Simulation summary

1. Zr2Pd3 (space group I4/mmm): r²SCAN shortest Zr–Pd distance 2.77 Å, minimum Pd–Pd interatomic distance 2.90 Å
2. HfMnAu6 (space group C2/m): r²SCAN minimum Au–Au interatomic distance 2.88 Å, shortest Mn–Au distance 2.88 Å, shortest Hf–Au distance 2.90 Å
3. tetragonal BiO₂Sc₂ (space group I4/mmm): r²SCAN shortest Sc–O distance 2.08 Å, shortest Bi–Sc distance 3.41 Å
4. monoclinic I₆LiNa₂Tl₃ (space group C2/m): r2SCAN+rVV10 shortest Li–I distance 3.05 Å, shortest Na–I distance 3.19 Å, shortest Tl–I distance 3.45 Å
5. orthorhombic Ag₂Br₄CuLi (space group Pmn2₁): r2SCAN+rVV10 shortest Cu–Br distance 2.43 Å, shortest Li–Br distance 2.49 Å, shortest Ag–Br distance 2.66 Å
6. tetragonal MgRhSc₂ (space group P4/mmm): r²SCAN shortest Sc–Rh distance 2.79 Å, shortest Sc–Mg distance 3.18 Å
7. cubic CuPt₂Zn (space group Fm3̄m): r²SCAN shortest Pt–Cu distance 2.61 Å, shortest Pt–Zn distance 2.61 Å
8. tetragonal AlIr₅Mg₂P₂ (space group P4/mbm): r²SCAN shortest Ir–P distance 2.32 Å, shortest Mg–P distance 2.60 Å, shortest Ir–Al distance 2.65 Å
9. cubic MnNb₂Ru (space group Fm3̄m): r²SCAN shortest Nb–Mn distance 2.70 Å, shortest Nb–Ru distance 2.70 Å
10. monoclinic silver indium molybdate (space group C2): r²SCAN shortest Mo–O distance 1.74 Å, shortest In–O distance 2.06 Å, shortest Ag–O distance 2.17 Å
11. tetragonal Au₇CuGa₂Sb₂ (space group I4/mmm): r²SCAN shortest Au–Ga distance 2.48 Å, shortest Au–Sb distance 2.77 Å, shortest Cu–Au distance 2.81 Å
12. orthorhombic Ir₂S₂Y₇ (space group Imm2): r²SCAN shortest Y–Ir distance 2.80 Å, shortest Y–S distance 2.88 Å